Simulation summary

Crystal, Symmetry, Case, Theory, Remark, E_f [eV]
trigonal Cd8S7Se, P3m1, "V_{S}⁰ defect (site 5 of 7), 48-atom cell, from the pure elements", PBEsol+D3(BJ), doubtful: it includes the strain energy of another functional's geometry, 4.00
monoclinic Ge7SSe2Te4, Cm, "V_{Se}⁰ defect (6-fold site), 42-atom cell, from the pure elements", r²SCAN+SOC, doubtful: it includes the strain energy of another functional's geometry, 2.64
triclinic In6N2PAs3, P1, "V_{N}⁰ defect (site 2 of 2), 24-atom cell, from the pure elements", DFT (PBEsol), -, 0.25
Sr4N2BrI, R-3m, "neutral Sr interstitial, 32-atom cell, from the pure elements", r²SCAN+D4, doubtful: it includes the strain energy of another functional's geometry, 5.02
tetragonal Y5Si3, I4/mcm, "V_{Si}⁰ defect (10-fold site), 32-atom cell, Y-rich", r2SCAN meta-GGA, -, 1.51
tetragonal Ta4ZrC5, I4/mmm, "V_{Zr}⁰ defect, 50-atom cell, from the pure elements", r2SCAN meta-GGA, -, 5.64
Ni5Cu2Ga, I4/mmm, "neutral Ga vacancy, 32-atom cell, from the pure elements", PET-OMat-S (machine-learned potential), -, 2.96
orthorhombic LuSBr, Pmmn, "Br_{S}⁰ defect, 24-atom cell, from the pure elements", HSE06+D3(BJ), doubtful: it includes the strain energy of another functional's geometry, 1.93
tetragonal GaRh6Cr, P4/mmm, "Ga_{Cr}⁰ defect, 32-atom cell, from the pure elements", DFT (PBEsol), -, -0.37
In2PSb, Ima2, "neutral In vacancy (next to 1 P and 3 Sb), 32-atom cell, from the pure elements", PET-MAD-S 1.6 (machine-learned potential), -, 2.36
Sc3Cu4Sn2, P31m, "neutral Sc vacancy, 27-atom cell, from the pure elements", DFT (PBEsol), -, 2.56
orthorhombic PtScMg, Pnma, "Sc_{Mg}⁰ defect, 24-atom cell, from the pure elements", HSE06 hybrid DFT, doubtful: it includes the strain energy of another functional's geometry, -0.16
Zr2TaNbN4, P3m1, "neutral Nb vacancy, 32-atom cell, from the pure elements", SevenNet-l3i5 (machine-learned potential), -, 2.75
triclinic AuSc3O6, P-1, "Au_{Sc}⁰ defect (6-fold site), 30-atom cell, from the pure elements", optB86b-vdW, doubtful: it includes the strain energy of another functional's geometry, 9.83
orthorhombic Ta2NaKO6, Amm2, "Na_{K}⁰ defect, 40-atom cell, from the pure elements", r²SCAN+D3(BJ)-ATM, -, 0.34
Ta2Pd9Zn, P4/mmm, "neutral Zn-on-Pd antisite (site 2 of 4), 24-atom cell, from the pure elements", r²SCAN+SOC, doubtful: it includes the strain energy of another functional's geometry, 1.31
tetragonal Al5Ni2CoRu2, P4mm, "V_{Co}⁰ defect, 40-atom cell, from the pure elements", DFT (PBEsol), -, 1.46
tetragonal Sn4Au3CaBa2, P-4m2, "Ca_{Ba}⁰ defect, 30-atom cell, from the pure elements", r2SCAN meta-GGA, -, 0.73
perovskite ZrLaNO2, -, "N_{i}⁰ defect, 40-atom cell, from the pure elements", SevenNet-0+D3(BJ) (machine-learned potential), -, 0.76
BaAgInP2, C2/m, "neutral In vacancy, 30-atom cell, from the pure elements", SCAN+rVV10, doubtful: it includes the strain energy of another functional's geometry, 2.27
orthorhombic Sn2Ge3Si3, Amm2, "H_{i}⁰ defect, 32-atom cell, from the pure elements", r2SCAN meta-GGA, -, 1.32
hexagonal AuYSi, P-6m2, "Si_{Au}⁰ defect, 36-atom cell, from the pure elements", HSE06 hybrid DFT, doubtful: it includes the strain energy of another functional's geometry, 0.37
tetragonal PtBaN, P42/mmc, "V_{Pt}⁰ defect, 24-atom cell, from the pure elements", HSE06 hybrid DFT, doubtful: it includes the strain energy of another functional's geometry, 2.73
cubic InNb6Ta, Pm-3, "Nb_{Ta}⁰ defect, 32-atom cell, from the pure elements", r²SCAN+D3(BJ)-ATM, doubtful: it includes the strain energy of another functional's geometry, 0.14
rhombohedral Y8Ge3PS4, R-3m, "Y_{i}⁰ defect, 32-atom cell, from the pure elements", DFT-LDA, doubtful: it includes the strain energy of another functional's geometry, 2.96
tetragonal ZnCdSe2, I-42d, "Zn_{Cd}⁰ defect, 32-atom cell, from the pure elements", r2SCAN meta-GGA, -, -0.05
MgY2Ag5, I4/mmm, "neutral Ag vacancy (next to 8 Ag, 4 Mg and 2 Y), 32-atom cell, from the pure elements", r²SCAN+D3(BJ), doubtful: it includes the strain energy of another functional's geometry, 1.10
cubic PtMgLiSb, F-43m, "Pt_{Sb}⁰ defect, 32-atom cell, from the pure elements", vdW-DF, doubtful: it includes the strain energy of another functional's geometry, -1.24
hexagonal WNbTiN3, P-6, "V_{N}⁰ defect, 36-atom cell, from the pure elements", HSE06 hybrid DFT, doubtful: it includes the strain energy of another functional's geometry, 4.53
tetragonal InAuPt6, P4/mmm, "Pt_{Au}⁰ defect, 32-atom cell, from the pure elements", r2SCAN meta-GGA, -, -0.27
Cu4Ga3AlO8, P2/m, "neutral Ga vacancy (site 1 of 3), 32-atom cell, from the pure elements", MACE-MPA-0 (machine-learned potential), -, 5.95
tetragonal AgLaSb2, P4/nmm, "B_{i}⁰ defect, 32-atom cell, from the pure elements", rev-vdW-DF2, doubtful: it includes the strain energy of another functional's geometry, 2.88